Simulation summary

We ran r2SCAN ΔSCF on r2SCAN+rVV10 geometries on a surface Ga atom (bonded to 3 O, and to Cl of the adsorbate; 1.1 Å below the adsorbate-free surface's top heavy atom) beside reacted SiH2Cl2 (split into ClH2Si (on O) and Cl (on Ga)) on amorphous InGaZnO₄ with 6.9 OH groups/nm² (coverage 0.86 × 10¹⁴ cm⁻²) (remark: its lab check passed, but had no case like this; one small patch, and a learned potential made the glass; the surface is metastable, as it has a lower form; its calibration, in a metal, may not carry over; other products may be lower) and found that its core-level Ga 2p3/2 binding energy (from the vacuum level of the adsorbate-free surface, calibrated to one measured line) is 1122.42 eV.